Computed values

Calculations on Y$_3$Au$_2$Mg$_3$ (space group P$\bar{6}$2m, No. 189) with PET-OMat-S (machine-learned potential) yield a bulk modulus of 58 GPa.

With PET-OMat-S (machine-learned potential), we obtain for Co3Pd2 (space group P-3m1) a bulk modulus of 181 GPa.

Calculations on In$_3$Y$_3$RhCuZn (space group P$\bar{6}$2c, No. 190) with MACE-MPA-0 (machine-learned potential) yield a bulk modulus of 78 GPa.

With GGA-PBEsol, we obtain for Cs$_2$AuBi (space group Cmcm, No. 63) a bulk modulus of 12 GPa.

With SevenNet-l3i5 (machine-learned potential), we obtain for Ca6SiGe5 (space group C2) a bulk modulus of 43 GPa.

Calculations on Cu5Au2Al (space group I4/mmm) (on the lattice of Cu5Zn2Al) with r²SCAN yield a bulk modulus of 236 GPa.

With GGA-PBEsol, we obtain for V8Pt (space group I4/mmm) a bulk modulus of 216 GPa.

With GGA-PBEsol, we obtain for TaSb (space group P2$_1$3, No. 198) a bulk modulus of 160 GPa.

Calculations on VCuCd$_2$ (space group P4/mmm, No. 123) (at the lattice parameters of VCuGa$_2$) with GGA-PBEsol (remark: doubtful: a control may not isolate what it is meant to, or may not be quite as described) yield a bulk modulus of 284 GPa.

Calculations on cubic PdSe$_2$ with r²SCAN+D3(BJ) yield a bulk modulus of 97 GPa.

Calculations on CTe$_2$ (space group R$\bar{3}$m, No. 166) with SevenNet-0+D3(BJ) (machine-learned potential) (remark: doubtful: it relaxed to a cell whose proportions differ from the given one's by over 8%) yield a bulk modulus of 21 GPa.

Calculations on TaNi$_3$ (space group Pm$\bar{3}$m, No. 221) (at the lattice parameters of TaRh$_3$) with PET-OMat-S (machine-learned potential) yield a bulk modulus of 82 GPa.

Calculations on SrMgAuSi2 (space group I-4m2) with GGA-PBEsol yield a bulk modulus of 76 GPa.

With r²SCAN, we obtain for Pt$_5$Au (space group P4/mmm, No. 123) a bulk modulus of 244 GPa.

With SevenNet-l3i5 (machine-learned potential), we obtain for Ag2Se (space group Cmcm) (remark: doubtful: it relaxed to a cell whose proportions differ from the given one's by over 8%) a bulk modulus of 23 GPa.

Calculations on Pb₆SSeTe₄ (space group Cm) with MACE-MPA-0 (machine-learned potential) yield a bulk modulus of 35 GPa.

Calculations on Fe$_3$Co (space group P2/m, No. 10) with PET-OMat-S (machine-learned potential) yield a bulk modulus of 162 GPa.

Calculations on Cu$_7$In (space group Fm$\bar{3}$m, No. 225) with GFN1-xTB (tight binding) yield a bulk modulus of 78 GPa.

Calculations on Pt$_6$Cu$_2$Zn (space group Fmmm, No. 69) with r²SCAN yield a bulk modulus of 229 GPa.

Calculations on YNiPb (space group P6$_3$/mmc, No. 194) with HSE yield a bulk modulus of 86 GPa.

Calculations on HgMoO$_4$ (space group I4$_1$/a, No. 88) with rVV10 yield a bulk modulus of 93 GPa.

With SevenNet-l3i5 (machine-learned potential), we obtain for Ba$_2$PbRu$_3$O$_9$ (space group R$\bar{3}$m, No. 166) a bulk modulus of 111 GPa.

With GGA-PBEsol, we obtain for HfZrAg (space group I4mm, No. 107) a bulk modulus of 119 GPa.

Calculations on Mn$_3$FeHg$_2$Al$_2$ (space group Fmmm, No. 69) (at the lattice parameters of Mn$_3$FeZn$_2$Al$_2$) with GGA-PBEsol yield a bulk modulus of 248 GPa.